Computed values

r2SCAN+D3(BJ) gives S_i^{0} in MgHgS2 [I-42d, #122] (40-atom supercell) a computed max. energy gap near EF of 1.431 eV and a computed electronic gap between occupied and empty levels of 1.431 eV.
SOGGA predicts that a neutral Au vacancy (next to 8 Au and 6 Mg) in Mg2Au4Sn [C2/m] (42-atom cell) has a mean density of states in a window of roughly ±0.4 eV centred on EF of 0.301 states/eV per atom.